First-principles data

We ran PBE+U on hexagonal WVO₄ [P6̄m2, No. 187] and found that its electronic density of states near the Fermi level (within about 0.2 eV) is 0.063 states/eV per atom, its spin polarization around the Fermi energy is 49.73 % and its largest atomic spin magnetic moment is 1.134 Bohr magnetons.
When orthorhombic TaV₂CN₂ [Amm2, No. 38] is calculated with DFT-r2SCAN, the electronic density of states near the Fermi level (within about 0.2 eV) is 0.587 states/eV per atom.
We ran DFT-PBE on FeIr2Ni4Ge [P4/mmm] (-0.5% biaxial strain in the (100) plane) and found that its electronic density of states near the Fermi level (within about 0.2 eV) is 0.812 states/eV per atom, its spin polarization around the Fermi energy is -17.20 %, its largest atomic spin magnetic moment is 2.863 Bohr magnetons, its E_strain is 0.819 meV/atom and its average in-plane stress (tensile positive) is -2.056 GPa.
When trigonal HfTiWN₃ [P3m1, No. 156] is calculated with DFT-r2SCAN, the electronic density of states near the Fermi level (within about 0.2 eV) is 0.432 states/eV per atom.
We ran DFT (LDA) on tetragonal CoS [P4/nmm, No. 129] (cell parameters taken from FeS) and found that its electronic density of states near the Fermi level (within about 0.2 eV) is 0.948 states/eV per atom, its ⟨v_F⟩ is 2.650 10⁵ m/s, its spin polarization around the Fermi energy is 32.32 % and its largest atomic spin magnetic moment is 0.276 Bohr magnetons.
We ran PW91 on InGaAs2 [P4/mmm] (on the lattice of InGaSb2) and found that its electronic density of states near the Fermi level (within about 0.2 eV) is 0.429 states/eV per atom and its ⟨v_F⟩ is 8.277 10⁵ m/s.
When monoclinic ZrCS [C2/m, No. 12] (+2% biaxial strain in (001), no Poisson relaxation) is calculated with AM05, the electronic density of states near the Fermi level (within about 0.2 eV) is 0.223 states/eV per atom.
When monoclinic Nb₂Mo₄IrPt [Pm, No. 6] (+0.8% uniaxial strain parallel to [010]) is calculated with DFT (LDA), the electronic density of states near the Fermi level (within about 0.2 eV) is 1.137 states/eV per atom, the E_strain is 1.341 meV/atom and the uniaxial stress σ (positive in tension) is 3.441 GPa.
We ran DFT-PBE on tetragonal Ba₂RuPbO₆ [P4/mmm, No. 123] (remark: doubtful) and found that its electronic density of states near the Fermi level (within about 0.2 eV) is 0.193 states/eV per atom and its spin polarization around the Fermi energy is -35.50 %.
When monoclinic CaTi₂S₄ [C2/m, No. 12] is calculated with GFN1-xTB (tight binding) (remark: doubtful: it relaxed to a cell whose proportions differ from the given one's by over 8%), the electronic density of states near the Fermi level (within about 0.2 eV) is 2.033 states/eV per atom and the total energy with respect to the P2/m structure is 32.04 meV/atom.
When hcp Pd [P63/mmc] is calculated with RPBE, the electronic density of states near the Fermi level (within about 0.2 eV) is 2.467 states/eV per atom and the ⟨v_F⟩ is 2.279 10⁵ m/s.
When hexagonal Lu₂Sc₂Si₃ [P6̄m2, No. 187] (pressure: 6 GPa) is calculated with DFT-PBE, the electronic density of states near the Fermi level (within about 0.2 eV) is 0.648 states/eV per atom.
When hexagonal SbVAs₂F₂ [P6̄m2, No. 187] (biaxially strained by -4.5% in the (0001) plane) is calculated with PBE+D3(BJ), the electronic density of states near the Fermi level (within about 0.2 eV) is 0.438 states/eV per atom, the E_strain is 49.20 meV/atom and the average in-plane stress (tensile positive) is -10.90 GPa.
When cubic WNi₂Al [Fm3̄m, No. 225] (pressure: 16 GPa) is calculated with DFT-r2SCAN, the electronic density of states near the Fermi level (within about 0.2 eV) is 0.561 states/eV per atom.
We ran DFT-PBEsol on Al3V2As3 [R32] (no spin) and found that its electronic density of states near the Fermi level (within about 0.2 eV) is 0.973 states/eV per atom and its energy relative to the ferromagnetically initialized configuration is 67.55 meV per V atom.
When hexagonal V₂STe₂ [P6̄m2, No. 187] is calculated with DFT-PBEsol (remark: doubtful: the average over energy may be far from the value at the Fermi level itself, and can even change the other way), the electronic density of states near the Fermi level (within about 0.2 eV) is 0.480 states/eV per atom.